Calculated properties

FePtNi2 (#119), point defect Mo_{Fe}, 20% Mo by DFT (PBEsol) → lattice parameter a 3.640 Å, length of lattice vector c 7.287 Å, average distance from the dopant site to its 12 nearest neighbors 2.583 Å, relative change in mean atomic volume 1.254 %
CaIrO3 (Cmcm), Bi substituting for Ir, 1 in 6 by DFT (r2SCAN) → lattice parameter a 3.193 Å, b lattice parameter 9.915 Å, length of lattice vector c 7.363 Å, average distance from the dopant site to its 6 nearest neighbors 2.147 Å, relative change in mean atomic volume 3.517 %
WMoS3Te (#160) by r2SCAN+D3(BJ) → lattice parameter a 3.252 Å, length of lattice vector c 38.38 Å
Nb2CoNi3 (#194) by DFT (r2SCAN) → lattice parameter a 4.757 Å, length of lattice vector c 7.820 Å
LiAgCl2 (#115) by hybrid DFT (HSE06) → lattice parameter a 4.053 Å, length of lattice vector c 5.832 Å
Pb4Sn2SeTe5 (#156), point defect Ag_{Pb} (site 4 of 4), 1 in 12 by DFT (r2SCAN) → lattice parameter a 4.515 Å, length of lattice vector c 22.09 Å, average distance from the dopant site to its 6 nearest neighbors 3.119 Å, relative change in mean atomic volume -2.572 %
SrZnGa (#194) by DFT (PBEsol) (remark: doubtful: the k-mesh, or the interpolation on it, may be too coarse) → lattice parameter a 4.543 Å, length of lattice vector c 7.950 Å
TiMoSi (#157) by DFT (r2SCAN) → lattice parameter a 6.904 Å, length of lattice vector c 3.270 Å
AgGa2Al5 (#12) by DFT (r2SCAN) → lattice parameter a 7.994 Å, b lattice parameter 8.111 Å, length of lattice vector c 5.673 Å
Hf3Ti2C2N3 (#44) by DFT (r2SCAN) → lattice parameter a 3.159 Å, b lattice parameter 4.485 Å, length of lattice vector c 15.74 Å, ρ 10.38 g/cm3, average nearest-neighbor distance ⟨d_NN⟩ 2.209 Å, minimum interatomic distance 2.144 Å
zincblende cadmium(II) selenide by DFT (PBEsol) → lattice parameter a 6.090 Å, ρ 5.629 g/cm3, average nearest-neighbor distance ⟨d_NN⟩ 2.637 Å, average bond length from Se to its 4 closest atoms 2.637 Å [lab value: a = 6.05 Å (β (cubic)), density 5.66 g/cm³ (zinc blende)]
cuprous nitrate (#167), point defect Ag_{Cu}, 1 in 8 by DFT (r2SCAN) → lattice parameter a 4.733 Å, length of lattice vector c 15.93 Å, average distance from the dopant site to its 6 nearest neighbors 2.382 Å, relative change in mean atomic volume 4.214 %
GaAl4As2Sb3 (#119), point defect Cd_{Ga}, 1 in 5 by DFT (r2SCAN) → lattice parameter a 4.238 Å, length of lattice vector c 29.94 Å, average distance from the dopant site to its 4 nearest neighbors 2.660 Å, relative change in mean atomic volume 0.654 %
Ta4WMo5 (#123) by DFT (r2SCAN) → lattice parameter a 3.203 Å, length of lattice vector c 16.05 Å, ρ 14.00 g/cm3, average nearest-neighbor distance ⟨d_NN⟩ 2.767 Å, minimum interatomic distance 2.744 Å
RbFeS2O8 (P-3), N substituting for O (4-fold site), 1 in 24 by DFT (r2SCAN) (remark: not the ground state) → lattice parameter a 4.886 Å, length of lattice vector c 8.374 Å, ⟨d_NN⟩ at the dopant site 1.543 Å, relative change in mean atomic volume 1.229 %
MgZrSb, (001)-oriented film, about 7 Å thick (on the ordered crystal's own axes) by DFT (PBEsol) → lattice parameter a 4.314 Å, average nearest-neighbor distance ⟨d_NN⟩ 3.051 Å, thickness between the outermost atoms 4.522 Å